ordered PdGe0.5Si0.5 in P4mm, (110) facet, 9.6 Å film
functional: HSE
computed band gap: 0.00 eV

AuTeH in P-1, neutral vacant gold site (2-fold site), 36-atom cell, from the pure elements
functional: PET-MAD-S 1.6 (machine-learned potential)
remark: doubtful: it includes the strain energy of another functional's geometry
defect formation energy: 0.84 eV

Y6CoBr10 in P-1, (010) surface, 8.0 Å film
functional: HSE
largest spin moment on one atom: 1.096 μB

CaPdAgSi2, (100) film, about 10 Å thick, with Cd for the outermost Ag
functional: r²SCAN
density of states within about 0.2 eV of the Fermi level: 0.413 states/eV per atom

Cr3Fe2Ir4 in Immm
functional: MACE-MPA-0 (machine-learned potential)
remark: not the ground state
energy of formation: -0.09 eV/atom

Al2CO in R-3m, Sn substituting for Al (next to 6 C), 1 in 16
functional: r²SCAN
remark: doubtful
substitution energy: 5.27 eV

PtAu8 in I4/mmm, (001) surface, 6.1 Å film
functional: GGA-PBEsol
surface energy: 1.32 J/m2

GaAl5As3Sb3 in Pm, neutral vacant antimony site (site 3 of 3), 24-atom cell
functional: LDA
remark: doubtful
net spin moment of the cell: 0.469 μB
largest spin moment on one atom: 0.117 μB